When O vacancy in Na2MgSi5O12 [P2/c] (site 4g at 0.32 0.02 0.62) is calculated with r2SCAN with HSE06 band edges, the transition level ε(2+/0) measured from the VBM is 3.75 eV, the transition level ε(2+/0) measured down from the CBM is 3.26 eV, the transition level ε(0/-) measured from the VBM is 6.17 eV, the transition level ε(0/-) measured down from the CBM is 0.83 eV, the transition level ε(-/2-) measured from the VBM is 6.61 eV and the transition level ε(-/2-) measured down from the CBM is 0.39 eV.
When a dilute Al solute in eta-AuSn<sub>4</sub> [Ccce, orthorhombic] is calculated with DFT-r2SCAN (remark: it replaces Sn), the enthalpy of solution at saturation is 0.57 eV and the volume change of the host lattice is -8.9 Å³ per solute atom.
We ran r2SCAN+rVV10 with HSE06 band edges on N on Te's site in Ag2GeTeS2 [Imm2] (in the growth that favours it most) and found that its energy of formation for net charge 0 with the electron chemical potential at the VBM is 3.19 eV and its energy of formation for net charge -1 with the electron chemical potential at the VBM is 3.22 eV.
When TlUOBr<sub>4</sub> [C2/m, monoclinic] is calculated with DFT-HSE06, the computed bandgap in the monolayer limit is 2.87 eV.
We ran r2SCAN+rVV10 with HSE06 band edges on the selenium vacancy in Ag<sub>2</sub>HgSnSe<sub>3</sub>S [Cm, monoclinic] (site 2a: 0.65 0 0.22) (remark: further charges may be stable) and found that its transition level ε(2+/0) measured from the VBM is 0.20 eV and its transition level ε(2+/0) measured down from the CBM is 0.40 eV.
When the barium vacancy in BaZnSnS<sub>4</sub> (barium zinc tin sulfide) [Fdd2, orthorhombic] (under growth conditions most conducive to the defect, on the 8a site at (0, 0, 0.5)) is calculated with r2SCAN+rVV10 with HSE06 band edges (remark: further charges may be stable), the defect formation energy E^f for a mid-gap Fermi level is 1.77 eV.
When Ni5GaTe2 [I4/mmm] is calculated with r2SCAN+rVV10, the layer exfoliation energy is 26.7 meV/Å², the layer exfoliation energy (ΔE<sub>exf</sub>) is 44 meV per atom, the single-layer electronic density of states at the Fermi energy is 0.35 per eV per atom, the monolayer WF is 4.42 eV and the out-of-plane distance between a layer's outermost nuclei is 6.83 Å.
We ran r2SCAN+rVV10 with HSE06 band edges on O vacancy in C12H16CaK2N12O16 [C2/m] (site 4h at 0 0.39 0.5, in equilibrium with the phases into which the crystal would decompose) (remark: further charges may be stable) and found that its defect formation energy E^f for a mid-gap Fermi level is 2.03 eV.
We ran r2SCAN+rVV10 with HSE06 band edges on a lithium-for-cadmium substitution in ordered Hg<sub>0.25</sub>Cd<sub>0.75</sub>Se [Pmn2<sub>1</sub>, orthorhombic] (site 2a: 0 0.83 0.5) and found that its transition level ε(0/-) measured from the VBM is 0.05 eV and its transition level ε(0/-) measured down from the CBM is 1.09 eV.
We ran r2SCAN with HSE06 band edges on Cl on O's site in AgCuO2 [C2/m] and found that its transition level ε(+/0) measured from the VBM is 0.55 eV and its transition level ε(+/0) measured down from the CBM is 0.34 eV.
When ZrHSCl [R3m, rhombohedral] is calculated with r2SCAN+rVV10, the cell volume per atom is 17.0 Å^3/atom.
When the (010) surface of HoWB4 [Pbam] (ending in B over B and Ho, from the bulk band edges) is calculated with DFT-r2SCAN (remark: 4f levels left out), the CBM depth below vacuum is 4.27 eV.
We ran r2SCAN+rVV10 on the (10-1) surface plane of TaS<sub>4</sub> (tantalum sulfide) [C2/c, monoclinic] (outermost layer S, subsurface 2 S and S) and found that its shift of the outer S atoms toward the vacuum, relative to the slab midplane is 0.07 Å.
When the neutral strontium vacancy in ordered Ba<sub>0.75</sub>Sr<sub>0.25</sub>TiO<sub>3</sub> [I4mm, tetragonal] (in the strontium-rich limit) is calculated with DFT-r2SCAN, the unrelaxed E<sub>form</sub> is 10.61 eV and the change in net magnetic moment is 1.9 μB.
We ran r2SCAN+rVV10 with HSE06 band edges on S on Tl's site in TlNdS2 [R-3m] (remark: 4f levels left out) and found that its transition level ε(0/-) measured from the VBM is 0.01 eV and its transition level ε(0/-) measured down from the CBM is 2.15 eV.
We ran r2SCAN+U on the (010) surface plane of ZnV<sub>3</sub>O<sub>8</sub> (zinc vanadium oxide) [Iba2, orthorhombic] (outermost layer half a layer of O, subsurface half a layer of O and O) and found that its energy of occupied surface states above the valence band maximum is 0.43 eV and its isotropic surface stress f (tensile positive) is 0.6 N/m.
We ran r2SCAN with HSE06 band edges on Al on Mg's site in BaMg3(CO3)4 [R32] (in the growth that favours it most) (remark: further charges may be stable) and found that its defect formation energy E^f for a mid-gap Fermi level is 1.26 eV.
When In and Sr on each other's sites in intermetallic SrIn<sub>2</sub> [P6<sub>3</sub>/mmc, hexagonal] (charge: 0) is calculated with DFT-r2SCAN (remark: ends as another defect, in which an exchanged atom lies far from the site that it was given), the E<sub>f</sub> (close antisite pair) is 3.10 eV.
When a dilute Bi solute in D022 TiAl3 [I4/mmm] is calculated with DFT-r2SCAN (remark: it replaces Al; with a chemical potential of -0.31 eV for the replaced atom), the ΔH<sub>sol</sub> (elemental solute reference) is 1.13 eV.
When the (10-11) surface of Mg3FeAl9Si5 [P-62m] (ending in Al over Si) is calculated with DFT-r2SCAN, the work function is 4.17 eV.
We ran r2SCAN with HSE06 band edges on an aluminum-for-zinc substitution in Zn<sub>3</sub>TeS<sub>2</sub> [Cc, monoclinic] (under growth conditions most conducive to the defect, on the 4a site at (0, 0.08, 0)) (remark: further charges may be stable) and found that its energy of formation for net charge +1 with the electron chemical potential at the VBM is -1.18 eV and its energy of formation for net charge -1 with the electron chemical potential at the VBM is 3.92 eV.
We ran r2SCAN+rVV10 with HSE06 band edges on Ag2CdSnSe2S2 [Fmm2] and found that its Fermi-level limit for hole doping measured upward from the top of the valence band is 0.26 eV and its n-type Fermi-level limit below the conduction band edge is 0.04 eV.
When Mn on Ga's site next to Sn on Ga's site in wurtzite GaN [P63mc] is calculated with DFT-HSE06 (remark: shallow levels aren't counted), the maximum stable defect charge q is 2 e and the most negative stable charge state is 0 e.
When the (10-10) surface plane of intermetallic Co<sub>5</sub>Ni [P-62m, hexagonal] (outermost layer 2 Co, subsurface CoNi) is calculated with DFT-r2SCAN, the isotropic surface stress f (tensile positive) is 1.1 N/m.